Simulation summary

Task: estimate the PBEsol on r2SCAN geometries result for one impact of a neutral 5 eV O atom on reconstructed clean β-Si3N4(0001) (incident along the normal, on a line that passes 1.78 Å from N 0.8 Å below the top and 0.46 Å from Si 1.9 Å below the top, slab at 0 K) (remark: not checked against measurements; one trajectory, not a mean).
Answer: lasting energy change of the relaxed slab holding the O and whatever left it, at rest, relative to the untouched slab and the free projectile -3.81 eV

Task: estimate the r2SCAN+rVV10 result for the reaction Si-O + CH3OH → Si-OCH3 + H-O of one molecule with one Si-O bond in a-SiOCN containing 11 at.% H (Si40O40N18C10H14 cell) (at one 1.6 Å bond picked as typical, with the attacked Si bonded to 3 O and 1 C, and the leaving O to 2 Si at an angle of 120° to the bond, in the product) (remark: the glass is a bond-switching model; other bonds change too; the attacked bond doesn't fully break).
Answer: net atomic charge on the attacked Si (Bader) 3.16 e, q_Bader(leaving O) -1.52 e, Bader charge q of the O from the incoming molecule -1.45 e and Bader charge of the transferred hydrogen 0.67 e

Task: estimate the r²SCAN result for an In atom (neighbours O at 2.08, 2.12, 2.13, 2.17, 2.23 and 2.35 Å; nearest metal Ga at 2.90 Å; 2.51 Å from the defect) at interstitial H (charge +1; as a hydroxyl; nearest metals Ga at 2.4 Å, Ga at 2.5 Å, In at 2.5 Å, Ga at 2.7 Å and Ga at 3.3 Å) in amorphous indium gallium oxide with an atomic In:Ga ratio of 1:5 (remark: such values missed their lab check, which had only other elements; a learned potential made the glass).
Answer: C_Q (e²qQ/h) of ¹¹⁵In 197 MHz and asymmetry parameter η of the electric field gradient tensor 0.30

Q: What does PBE0-D3(BJ)/SMD//B3LYP-D4 with 12 explicit outer waters give for Hg(C2H5NO2)(OH)(H2O)+ + C2H4NO2- = Hg(C2H4NO2)2 + 2 H2O (in aqueous solution) (ligand, in any protonation state: glycinate) (remark: the same calculation in ωB97M-V/SMD missed its lab check; the method's mean absolute error on like measurements is 3.3 log units)?
A: The log10 of the association constant at 25 °C is 11.2.

Task: estimate the r2SCAN molecular dynamics result for a primary W recoil in tungsten(IV) sulfide (2H polytype, bonded to 6 S, 150-atom cell at 0 K, at r2SCAN+rVV10's lattice, kicked along [-1 0.73 0.27 -0.02], 55° from pointing at a bonded neighbour, on a line that passes 0.8 Å from the W atom 3.1 Å ahead) (remark: not checked against measurements; an atom ends near the limit at which its site counts as vacant).
Answer: minimum recoil energy to create a vacancy–interstitial pair of either the recoiling atom or another atom 49.1 eV

Task: estimate the DD-PBE0 result for low-density amorphous InGaZnO4 (mass density 5.53 g/cm³) containing an H_i defect (168-atom sample no. 3, Fermi level at the conduction band minimum, against ½H2) (remark: a learned potential made the glass; the activation energy is too high, to judge by measurements).
Answer: formation energy of the most stable site plus percolation barrier for migration, charge +1 0.75 eV

Task: estimate the HSE result for H in an interstitial position next to an Al atom occupying a Si lattice site (H_i–Al_Si) in zircon-type ZrSiO4 (charge -1, spin 1/2, about C1 symmetry, nucleus: O with 1 Si at 1.61 Å and 2 Zr at 2.21 to 2.22 Å, 2.22 Å from the atom with the most spin) (remark: this charge is never the stable one).
Answer: a_iso(¹⁷O) 6.21 MHz, ¹⁷O dipolar hyperfine coupling T (A∥ = a_iso + 2T) -1.48 MHz, atomic spin population (Voronoi partitioning) 0.034 electrons and s-orbital spin population in the atom's PAW sphere -0.001 electrons

Q: What does DD-PBE0 on HSE06 geometries give for a Ge vacancy next to an In substitutional (VGe–InGe) in germanium (at the measured lattice, charge -2, spin 1/2, about C2h symmetry, nucleus: Ge with 3 Ge at 2.45 to 2.50 Å and 1 In at 2.86 Å, with the most spin, mean of 4 alike) (remark: probably depends on the cell's size; sensitive to the k-mesh; the isotropic part lacks core polarization)?
A: The isotropic component of the germanium-73 hyperfine tensor is -44.5 MHz and the anisotropic ⁷³Ge hyperfine coupling constant b (A∥ = a + 2b) is -4.18 MHz.

Task: estimate the PBEsol ΔSCF on r2SCAN+rVV10 geometries result for a Br atom (in Br3Ti; bonded to Ti) of reacted TiBr4 (split into Br3Ti (on O and Ru) and Br (on Ru)) on Ru(0001) surface with a 1/4 ML p(2×2) oxygen adlayer in hcp hollow sites (coverage 0.99 per nm²) (remark: its lab check passed, but had no case like this; other products may be lower).
Answer: Br 3d5/2 binding energy (referenced to the Fermi level, calibrated to one measured line) 68.30 eV

Task: estimate the r²SCAN result for a W atom occupying a Mg lattice site (WMg) in normal spinel magnesium aluminium oxide.
Answer: distance between W and its nearest neighbor O in the +4 charge state 1.78 Å, W off-site displacement, q = +4 0.00 Å, distance between W and its nearest neighbor O in the +3 charge state 1.85 Å, W off-site displacement, q = +3 0.01 Å, distance between W and its nearest neighbor O in the +1 charge state 1.92 Å and W off-site displacement, q = +1 0.33 Å

Q: What does HSE06 (relaxed in HSE06) give for self-trapped holes (a peroxide at charge +2) in amorphous In-Ga-Zn oxide (In:Ga:Zn = 1:1:2) (remark: a learned potential made the glass; not checked against measurements, and a related check on crystals missed)?
A: The standard deviation over sites at the top of the valence band of the effective correlation energy U is 0.30 eV.

Q: What does r²SCAN give for a suspended 1.35 nm diameter [010]-oriented nanowire of platinum monosilicide (Pnma) (34 atoms per repeat, as Pt17Si17)?
A: The density of states at the Fermi level is 0.480 states/(eV atom).